dissociation of adsorbed NiCl2 into adsorbed NiCl and Cl on the I-covered, Si-terminated NiSi2(111) surface (6.1 I nm⁻²), 1.15 nm² surface supercell by RPBE//rev-vdW-DF2 (remark: further bonds break past the saddle) -> change in transition-state energy from the clean surface, with both energies relative to the gas 0.86 eV
amorphous In-Ga oxide (In:Ga = 2:1), O atom (bonded to 1 In and 2 Ga at 1.90 to 2.18 Å), defect-free, quenched sample 8 by DFT (r2SCAN) (remark: such values missed their lab check; a learned potential made the glass) -> nuclear quadrupole coupling constant C_Q of ¹⁷O -3.84 MHz, EFG asymmetry parameter η 0.38